First-principles data

crystal & space group & theory & computed E$_{gap}$ [eV] \\
\hline
In$_{3}$Al$_{3}$P$_{3}$Sb$_{2}$As & P31m & B3LYP & 0.84 \\
In$_{3}$Al$_{2}$As$_{2}$P$_{3}$ & Cm & r2SCAN0 & 2.49 \\
Ga$_{3}$InP$_{3}$As & P1 & HSE06@PBE & 1.76 \\
HfZrTi$_{2}$O$_{8}$ & Pm & PBE & 2.84 \\